First-principles data

Np2SnGe2 (P4/mbm) by DFT (r2SCAN) → atomic volume 24 Å³ per atom
La2Ta17 (I4/mmm, tetragonal) by DFT (r2SCAN) → atomic volume 20 Å³ per atom
WRe2 (P6_3/mmc, hexagonal), spin-unpolarized by DFT (r2SCAN) → atomic volume 16 Å³ per atom
CaCo2RuB2 (Cmmm, orthorhombic), spin-unpolarized by DFT (r2SCAN) → atomic volume 11 Å³ per atom
CoAuO2 (R-3m, rhombohedral) by r2SCAN+rVV10 → atomic volume 11 Å³ per atom
HgAu2SiTe4 (I-4) by r2SCAN+rVV10 → atomic volume 31 Å³ per atom
Hg2InGa3Te8 (P-4, tetragonal) by r2SCAN+rVV10 → atomic volume 33 Å³ per atom
Cu2B2S3 (C2/m, monoclinic) by DFT-PBE → atomic volume 15 Å³ per atom